Compound	Space group	Case	Functional	Remark	Specific surface energy [J/m2]
CoNi4 (110) surface	I4/m	7.8 Å slab	TM	doubtful: it includes the strain energy of another functional's geometry	3.2